Computed values

## rhombohedral Sb2Te3 (R-3m)
r2SCAN+D4 results
exfoliation energy: 16.5 meV/Å²

## 2H-MoSe2
r2SCAN+rVV10 results
exfoliation energy: 23.1 meV/Å²

## monoclinic TaTe2 (C2/m, #12)
r2SCAN+rVV10 results
exfoliation energy: 27.2 meV/Å²

## HfTaSe (P4/nmm)
optB86b-vdW results
exfoliation energy: 35.4 meV/Å²